{"compound": "Mn2InGaO5", "space_group": "P63/mmc", "method": "r²SCAN", "theoretical lowest unoccupied minus highest occupied band energy on the Brillouin-zone sampling grid (can exceed the band gap, 0 if smaller than 0.1 eV) [eV]": 0.00}
{"compound": "Li6MnB4O10", "space_group": "P-1", "method": "r²SCAN", "theoretical lowest unoccupied minus highest occupied band energy on the Brillouin-zone sampling grid (can exceed the band gap, 0 if smaller than 0.1 eV) [eV]": 2.90}